Calculated properties

| Crystal | Symmetry | System | Functional | Remark | Result |
|---|---|---|---|---|---|
| Pca2₁ HfO2 with 6.25% Li on cation sites, compensated by vacancies on 4.69% of O sites | - | σ = 0, Hf30Li2O61 SQS (one configuration), homogeneous P reversal through P4_2/nmc | HSE06 on r²SCAN+rVV10 geometries | not checked against measurements; the tetragonal structure is distorted | switching barrier 19.8 meV per formula unit |
| gaseous Co(EtCp)(SiH3) | - | - | ωB97M-V//ωB97X-D3(BJ) | - | ground-state spin multiplicity 4 |
| adsorbed Al monomer on compressively strained Co(0001) (1.5%, biaxial) | - | - | r²SCAN+rVV10 | this method missed its lab check on metal adatoms | adsorption energy from the free atom (negative if bound) -3.893 eV |
| wurtzite AlN | No. 186 | Ga_Al–O_N pair, charge 0, spin 1/2, about Cs symmetry, nucleus: N with 3 Al at 1.87 to 1.89 Å and 1 Ga at 1.96 Å, 1.96 Å from the atom with the most spin, mean of 2 alike | HSE06 | this charge is never the stable one | principal ¹⁴N hyperfine value (smallest in size) 21.5 MHz; principal ¹⁴N hyperfine value (middle in size) 21.6 MHz; principal ¹⁴N hyperfine value (largest in size) 28.8 MHz; core-polarization part of the isotropic ¹⁴N hyperfine coupling -1.85 MHz |
| a free-standing (001) film of 6 cation layers cut from tetragonal (P42/nmc) ZrO2 | - | indexed on a 3.6 × 3.6 × 5.2 Å cell, with 1 × (O replaced by 2 F) on each face per 26 Å² cell | r²SCAN+rVV10 | not checked against measurements; the film left that phase as it relaxed, and what it became depends on the search | excess stress per face along the cell's 5.08 Å edge (positive if tensile) -5.40 N/m; excess stress per face perpendicular to the cell's 5.08 Å edge (positive if tensile) -4.72 N/m; magnitude of the shear excess stress per face along the cell's 5.08 Å edge 1.18 N/m |
| zinc-blende CdTe | No. 216 | V_Cd–V_Te pair, charge +2, atom: Te with 1 Te at 2.81 Å and 2 Cd at 2.86 to 2.91 Å, 2.2 Å from the defect | r²SCAN ΔSCF | such values missed their lab check, which had only other elements | initial-state part of the Te 3d shift (relative to the perfect crystal) 0.95 eV |
| H_i near the interfaces of ZrO2 with a SiO2 interlayer on Si(001) | - | 2.4 Å into the amorphous ZrO2 from interface 2, the first interface of SiO2 with ZrO2, bonded to 1 O at charge +1, bonded to 2 Zr at charge -1, Fermi level at the VBM of Si, against H2 molecules | HISS | one site in one model; not converged with the cell's size; not checked against measurements | formation energy (charge +1) -0.84 eV |
| polar orthorhombic ZrO2 (Pca2₁) with N on 3.12% of anion sites, charge-compensated by vacancies on 1.56% of O sites | - | Zr32O61N2 supercell of a (001) film at 0% biaxial strain, uniform switching path where polar and spacer layers trade places in function | LDA | not checked against measurements | switching barrier 49.8 meV per formula unit; energy of the reversed state relative to the start, with the dopants left in place 35.9 meV per formula unit; spontaneous polarization (half the charge switched along c) 53.1 μC/cm² |
| amorphous indium gallium zinc oxide with an atomic ratio of In:Ga:Zn = 1:3:2 | - | Ga atom (neighbours O at 1.89, 1.90, 1.92, 2.04 and 2.08 Å; nearest metal Ga at 2.88 Å; 5.21 Å from the defect) at an O vacancy holding one H (charge 0; as H on metal; the missing O was bonded to 1 In and 2 Ga; nearest metals Ga at 1.7 Å, In at 2.2 Å, Ga at 2.8 Å, Ga at 2.8 Å and Ga at 3.3 Å) | r²SCAN | a learned potential made the glass; this form is never the stable one in HSE06 | net s spin on the atom (in its PAW sphere) 0.003 electrons; net p spin on the atom (in its PAW sphere) 0.006 electrons; net d spin on the atom (in its PAW sphere) 0.006 electrons |
| extra hydrogen atom in an interstitial position near the Al2O3/SiC(0001) boundary (4H polytype) | - | 2.5 Å into the 4H-SiC from interface 2, the C face, (000-1), of 4H-SiC against Al2O3, bonded to 1 C + 1 Si at charge +1, bonded to 1 C at charge -1 | HSE06 | one site in one model; a metastable level; this method missed its lab check | transition level above valence band of amorphous Al2O3 (0/-1) 4.31 eV; transition level below conduction band of amorphous Al2O3 (0/-1) 1.13 eV |
| Σ3 (112)[1-10] symmetric tilt grain boundary in bcc W | - | elongated perpendicular to the interface at 0 K, in-plane lattice constrained, 20-site bicrystal, least width 2.7 Å, interfaces separated by 13 Å, 450 eV cutoff | RPBE | not checked against measurements; usually a few % past an instability | ideal tensile strength (the highest normal stress) 43.8 GPa |
| monoclinic P21/c HfO2 co-doped with Ba (6.25%) and Ta (12.5%) on the cation sublattice | - | 0 GPa, Hf26Ta4Ba2O64 quasirandom supercell, single configuration | r²SCAN+rVV10 | not checked against measurements | mean optical permittivity 4.62 |
| amorphous In-Ga-O with In:Ga = 1:5 | - | O atom (bonded to 2 In and 2 Ga; 3.15 Å from the defect) at interstitial H (charge -1; as a hydroxyl; nearest metals In at 2.5 Å, Ga at 2.6 Å, Ga at 2.6 Å, In at 3.0 Å and Ga at 3.2 Å) | HSE06 on r²SCAN geometries | such values missed their lab check; a learned potential made the glass; metals trap two of the electrons, and in HSE06 such forms are almost never as stable as charge +1 | quadrupole coupling C_Q of ¹⁷O -4.61 MHz |
| HfO2 | Pca21 | C on O's site, on the O site with 4 Hf neighbours at a mean 2.18 Å, net spin 0 μB at charge +2 and 1 μB at charge +1, in a metastable form at charge +1 | r²SCAN | it has rearranged away from the named sites | mass-weighted displacement ΔQ between the charge states (+2/+1) 3.38 amu^½ Å; largest displacement of an atom between the charge states (+2/+1) 0.16 Å |
| reaction Hf(CH3)2Cp2* + H* → Hf(CH3)2(Cp)* + CpH* on Si-terminated HfSi(210) (axes b < c < a) | - | - | harmonic transition-state theory on r²SCAN+rVV10//rev-vdW-DF2 | the same calculation in rev-vdW-DF2 missed its lab check on barriers; only an estimate, as no saddle converged | log10 of the forward rate constant in s⁻¹ (200 °C, per site at unit coverages) 2.2; log10 of the forward rate constant in s⁻¹ (300 °C, per site at unit coverages) 4.0; log10 of the forward rate constant in s⁻¹ (400 °C, per site at unit coverages) 5.3; log10 of the backward rate constant in s⁻¹ (300 °C, per site at unit coverages) 1.2 |
| parallel bilayer of H-WTe2 on SnS2 in AbC AbA stacking | - | stacking listed bottom to top, anions in uppercase, layers strained to a common in-plane lattice constant | rev-vdW-DF2 | not checked against measurements; rough, as the gap is nearly or fully closed | electrostatic potential step (vacuum above minus below) 328.3 mV; interlayer shear mode of rigid layers 17.2 cm-1; interlayer breathing mode of rigid layers 27.2 cm-1 |
| added Rh atom in a-Si4O5N2 | - | +2 charge state, Fermi level at the middle of the gap, averaged over supercells using the most stable site in each | HSE06 on r²SCAN geometries | not checked against measurements; a learned potential made the glass; an electronic state is unsure | solution energy (against a free Rh atom) 0.21 eV |
| Mg3CdTe4 | No. 215 | Mo_i, atomically ordered alloy, each species in equilibrium with its pure elemental phase | r²SCAN+rVV10 with HSE06 band edges | a lower state may be missing; not checked against measurements | formation energy with Fermi level in mid gap 3.54 eV; most stable charge with Fermi level in mid gap 1 e |
| hcp Ru (11-22)[1-100] symmetric tilt grain boundary containing Pd | - | one solute per 0.95 nm² of GB, occupying the most loosely packed Ru site | r²SCAN | this method missed its lab check | segregation energy from a substitutional site in bulk Ru (negative if bound) -0.25 eV |
| the reaction Al(C2H5)3* → Al(C2H5)2* + C2H5* on Al/Ir-terminated IrAl(110) precovered with 9.8 F per nm² | - | 1.02 nm² cell | RPBE//rev-vdW-DF2 | the layer has a lower arrangement that the search missed; the saddle has no imaginary mode on a rigid slab; the surface itself rearranges; the search may have missed a lower arrangement of the layer; may include a further rebuilding of the surface; any barrier to entering the layer is left out | energy of the transition state relative to the gas-phase reactant -0.13 eV |
| the reaction Rh(hfac)(CO)2* → Rh(hfac)(CO)* + CO* on Rh(111) precovered with 10.2 Si per nm² | - | 1.57 nm² cell, hfac: hexafluoroacetylacetonate | harmonic transition-state theory on rev-vdW-DF2 | this method missed its lab check on clean surfaces' barriers; the surface itself rearranges; the barrier may be too high, as the path starts above the reactants' lowest state; may be too fast, as any rise to the separated fragments isn't counted | log10 of the forward rate constant in s⁻¹ (200 °C) 2.0; log10 of the forward rate constant in s⁻¹ (300 °C) 4.2; log10 of the forward rate constant in s⁻¹ (400 °C) 5.7 |
| amorphous Ga-Zn-O with Ga:Zn = 1:2 | - | O atom (bonded to 1 Ga and 2 Zn; 2.62 Å from the defect) at an O vacancy holding two H (charge 0; as two H on metals; the missing O was bonded to 1 Ga and 3 Zn; nearest metals Ga at 1.7 Å, Zn at 2.2 Å, Zn at 2.4 Å, Zn at 2.5 Å and Zn at 3.3 Å) | LAK on r²SCAN geometries | such values missed their lab check; a learned potential made the glass; includes a lasting rearrangement of the glass | quadrupole coupling C_Q of ¹⁷O 4.78 MHz |
| the aqueous cleavage of the Ge-O bond of Ge(OH)-OGeOH (a cluster model of GeO) by H2O2 (keeping its O-O bond) | - | 3 further explicit waters, etchant at 1 mol/L, associative path | PBE0-D3(BJ)/SMD//B3LYP-D4 | this method missed its lab check; no saddle was found, so a constrained structure stands in for it | Gibbs energy of the first transition state relative to the separated reactants (Ge-O forms, 25 °C) 28.4 kJ/mol; Gibbs energy of the third transition state relative to the separated reactants (Ge-O forms and Ge-O breaks, 25 °C) 29.4 kJ/mol |
| NiSi | No. 62 | suspended (010)-oriented film, 3 nm in thickness,, thickness: 18 atomic layers, adsorbate: N (ordered, top side only), coverage: 3.5 atoms/nm² | RPBE on rescaled r²SCAN geometries | - | density of states at the Fermi level (per atom of the conductor) 0.284 states/(eV atom) |
| rhombohedral LaAlO3 | - | Cu_Al, M_tot = 2 μ_B at q = 0, M_tot = 1 μ_B at q = -1 | r²SCAN | such values missed their lab check | emission width at 0 K (electron capture at charge 0) 0.52 eV; emission width at 0 K (hole capture at charge -1) 0.48 eV |
| hydroxylated hexagonal La2O3(0001), with 10.0 OH per nm² | - | etch step HBr(g) → Br (on 2 La) + H (on 1 OH) (HBr splitting its H-Br bond, starting over La and O), 1.20 nm² surface cell | HSE06-D3(BJ)//r²SCAN+rVV10 | not checked against measurements; the surface has many forms, and lower ones may exist; the surface is metastable, as it has a lower form | reaction energy (from the separated reactants to the product) -1.89 eV |
| amorphous In-Ga-O with In:Ga = 1:1 | - | O atom (bonded to 1 In and 3 Ga; 3.34 Å from the defect) at interstitial H (charge +1; as a hydroxyl; nearest metals Ga at 2.4 Å, Ga at 2.5 Å, In at 2.6 Å, In at 2.6 Å and In at 2.7 Å) | LAK on r²SCAN geometries | such values missed their lab check; a learned potential made the glass | quadrupole coupling C_Q of ¹⁷O 1.49 MHz |
| Ga-site-doped GaSb (F-43m) with 5.5×10²⁰ Ca atoms per cm³ (3.12% of that sublattice) | - | periodic array of neutral dopants, undoped r2SCAN+rVV10 lattice, site symmetry 3m, no SOC | TASK on r²SCAN geometries | not checked against measurements; another form is close in energy, and other methods may prefer it | band velocity relative to the undoped band's (corrected for the array's band folding, at the Fermi surface) 0.90; spectral weight kept by the unfolded band (at the Fermi surface) 77 %; share of the band on Ca (at the Fermi surface) 0.9 %; share of the band on the replaced atom before doping (at the Fermi surface) 0.7 % |
| threefold-coordinated Si atom with one dangling bond and three O neighbours, near the interface between SiO2 and Si(001) | - | 3.1 Å into the amorphous SiO2 from interface 1, total charge 0, reaction: Si-Cl + H2O → Si-OH + HCl | RPBE | one path at one site in one model; the top is that of the reactants' approach, before the bond breaks; the products have a lower arrangement; not checked against measurements | reverse barrier 0.93 eV |
| rhombohedral YOF | No. 166 | Si_F | DD-RSH-CAM | a charge may not be stable; the carriers may be the host's own; the host's gap may be too wide | transition level below conduction band (-3/-4) 0.66 eV; transition level below conduction band (-4/-5) 0.47 eV |
| rearranged form of amorphous Si3N4 with F and NH | - | one impact of a neutral 35 eV Ar atom, incident along the normal, aimed at a point 0.1 Å from the middle of the widest gap between the top atoms, on a line that passes 0.24 Å from H 1.7 Å below the top and 0.37 Å from N 2.5 Å below the top, slab at 0 K, depths below the host's highest atom, negative above it | r²SCAN molecular dynamics | one trajectory, not a mean; a learned potential made the glass | distance from the projectile to its nearest atom (at 32.4 fs) 2.29 Å; distance from the projectile to its nearest atom (at 44.7 fs) 2.43 Å; distance from the projectile to its nearest atom (at 80.7 fs) 2.27 Å; distance from the projectile to its nearest atom (at 142.8 fs) 2.14 Å; distance from the projectile to its nearest atom (at 193.9 fs) 2.74 Å; distance from the projectile to its nearest atom (at 227.1 fs) 3.60 Å |
| GaP | No. 216 | primary P recoil, PKA coordinated by 4 Ga, 144-atom supercell, 0 K, recoil direction [-0.2 -1 -0.57], 29° from the direction to a bonded neighbor, impact parameter 1.1 Å with the Ga atom 2.1 Å ahead, single trajectory, PKA energy 20.6 eV | r²SCAN | not checked against measurements | energy stored in the relaxed damage 4.30 eV |